Within DFT-r2SCAN, Hf₂Ti₃N₅ in Immm (under biaxial strain of +1.6% in the (001) plane) is found to have a mean atomic volume of 10.6 A^3/atom.